First-principles data

[RPBE + transition-state theory with r²SCAN vibrations] Cu3Al [Pmmn, No. 59], Al_Cu-V_Cu pair, with the a axis shorter than b (remark: the same calculation in r2SCAN missed its lab check on diffusion in compounds; a lower path may exist): lg D of the migrating defect in the [100] direction (a axis), D in cm² s⁻¹, 300 °C = -9.2
[HSE06 ΔSCF on r²SCAN+rVV10 geometries] bare (100)-oriented silicon surface with asymmetric dimers in a primitive (2×2) pattern, Cl atom (bonded to Si, and to Si of the surface) of intact adsorbed SiMe2Cl2, coverage 0.85 per nm² (remark: not checked against measurements; at best metastable, as a reacted form is lower): core-level Cl 2p3/2 binding-energy shift (relative to Cl bonded to Si in gaseous SiMe2Cl2) = -0.31 eV
[r2SCAN] InGaZnO4 (amorphous, quench rate = 3 K/ps), O atom (bonded to 1 Ga and 2 Zn; 2.81 Å from the defect) at an O vacancy holding two H (charge +2; as one H on metal and a hydroxyl; the missing O was bonded to 3 Ga; nearest metals Ga at 1.6 Å, Ga at 2.1 Å, Ga at 2.7 Å, Ga at 2.9 Å and In at 3.4 Å) (remark: such values missed their lab check; a learned potential made the glass; includes a lasting rearrangement of the glass): ¹⁷O quadrupole coupling constant (C_Q) = 2.98 MHz, electric field gradient asymmetry parameter = 0.18
[HSE06 (relaxed in HSE06)] N occupying the oxygen site in amorphous 10:1:1 In-Ga-Zn oxide, at an O site originally bonded to Zn at 1.97 Å, In at 2.13 Å, Ga at 2.15 Å, In at 2.21 Å (remark: a learned potential made the glass; not checked against measurements, and a related check on crystals missed; one site in one model): V_O filling energy per ½N2 (charge +2 vacant, -1 occupied, ε_F at the CBM, negative if energy is released) = 2.09 eV
[ωB97M-V/SMD//B3LYP-D4] aqueous Zr(OH)3-OZr(OH)3 + H2PO4⁻ reaction (Zr–O cleavage, ZrO2 cluster model), 3 further explicit waters, etchant at 1 mol/L, a path on which the metal first binds the new group (remark: this method missed its lab check; the metal has fewer neighbors than in many solids, so may react far more easily than its film; the metal may hold too few waters; ωB97M-V's barriers on metals are below measured ones; forms with a further bridge, which can be much lower, were left out): largest free energy barrier at 25 °C measured from the reactants or any preceding minimum = 54.0 kJ/mol, decadic logarithm of the Eyring–Polanyi rate per bond in s⁻¹ at 25 °C with etchant at 1 mol dm⁻³ = 3.3
[r²SCAN with spin–orbit coupling + Boltzmann transport with a constant relaxation time] B2 IrAl [Pm-3m], r2SCAN structure (remark: the same calculation in r2SCAN missed its lab check on Hall coefficients for a constant mean free path; the mean Hall coefficient's sign depends on the scattering that is assumed): 295 K ordinary Hall coeff. (low field, − for electrons, + for holes) = 3.23 ×10⁻¹⁰ m³/C
[RPBE-D3//r²SCAN+rVV10] NO adsorbed on fluorinated α-Al2O3(0001), with 15.3 bridging F per nm², coverage 0.73 per nm², intact (remark: not checked against measurements): electronic adsorption energy ΔE_ads, exothermic negative = -0.11 eV
[PBE0-D3(BJ)] the gas-phase reaction [V(OiPr)4]2 → 2 V(OiPr)4 (remark: not checked against measurements; a ground state's spin is unsure): 298 K dissociation enthalpy = 88.2 kJ/mol, entropy of reaction at 298 K and 1 bar = 271 J/(mol K)
[r²SCAN+rVV10] otherwise H-saturated 4H-SiC(11-20), reaction PH2* → PH* + H* (decomposition of an adsorbed fragment; the group's H moves to a surface C atom that is bonded to its site) at two bonded surface atoms (Si-PH2 and bare C), 1.07 nm² cell: d(H-C) of the new bond, product = 1.10 Å
[ωB97M(2)//PBE0-D3(BJ)] gas-phase reaction AlH3(NMe3) + H2O → AlH2(OH)(NMe3) + H2 (remark: not checked against measurements): heat of reaction at 298 K (ΔH, negative if exothermic) = -119.6 kJ/mol
[PBEsol on HSE06 geometries] alpha-quartz SiO2 [P3221], B on Si's site next to Mg on Si's site, charge 0, spin 1/2, about C1 symmetry, nucleus: Si with 4 O at 1.59 to 1.72 Å, 2.43 Å from the atom with the most spin (remark: the isotropic part lacks core polarization): isotropic ²⁹Si hyperfine parameter A_iso = 12.6 MHz, anisotropic ²⁹Si hyperfine constant b (A∥ = a + 2b) = -0.63 MHz
[r²SCAN-D4/SMD//B3LYP-D4 with 12 explicit outer waters] displacement of one H2O from [Sr(H2O)9]²⁺(aq) by C2H3O2⁻(aq) to form [Sr(C2H3O2)(H2O)8]⁺(aq), ligand, in any protonation state: acetate (remark: the same calculation in ωB97M-V/SMD missed its lab check; the method's mean absolute error on like measurements is 1.9 log units): log10 of the complex formation constant at 25 °C = 1.0
[r²SCAN-D4//ωB97X-D3(BJ)] gaseous Al(iBu)Cl2, name: dichloro(isobutyl)aluminium (remark: this method's mean absolute error is over its lab check's limit): vertical IE = 9.75 eV
[ωB97M-V/SMD//B3LYP-D4 with no outer waters] the aqueous equilibrium [MnF2(H2O)4] + F⁻ ⇌ [MnF3(H2O)3]⁻ + H2O (remark: this method missed its lab check; the method's mean absolute error on like measurements is 8.1 log units): log10 of the complex formation constant at 25 °C = 8.4, standard reaction Gibbs energy at 25 °C = -47.9 kJ/mol
[PBEsol on rescaled r²SCAN geometries] NiSi [Pnma], B trapped at a vacancy of Ni, B next to 4 Si and 1 Ni, including the vacancy's formation, B taken from α-rhombohedral B, removed Ni referred to the pure element (remark: not checked against measurements): E_sol (no ZPE) = 3.07 eV
[a collision-limit estimate on CCSD(T)//PBE0-D3(BJ) with Lindemann falloff] the gas-phase reaction SiI3OCH(CH2N(CH3)2)(CH3) → SiI2OCH(CH2N(CH3)2)(CH3) + I (remark: not checked against measurements): log10(k_max / s⁻¹) at 300 °C in 100 Pa N2, with k_max an upper bound on the rate constant = -6.3